DFT results

| Crystal | Symmetry | Theory | Remark | ΔHf [eV atom⁻¹] |
|---|---|---|---|---|
| MgGeN2 (magnesium germanium nitride) | I-42d | PET-OMAD-S (machine-learned potential) | - | -0.69 |
| Bi2Hf3 | R-3m | r2SCAN meta-GGA | - | -0.14 |
| Cu2MgGeSe3Te | Cm | DFT (PBEsol) | - | -0.40 |
| Co7Ga | Fm-3m | DFT-LDA | doubtful: it includes the strain energy of another functional's geometry | 0.02 |
| PbLi2GeSe3S | Cm | DFT (PBEsol) | - | -0.75 |
| SrSn2Sb2 | R-3m | HSE06 hybrid DFT | doubtful: it includes the strain energy of another functional's geometry | -0.39 |
| LuNi4Al | F-43m | PET-OMat-S (machine-learned potential) | - | -0.49 |
| PdTiBa2O6 | Fm-3m | r2SCAN+rVV10 | doubtful: it includes the strain energy of another functional's geometry | -2.61 |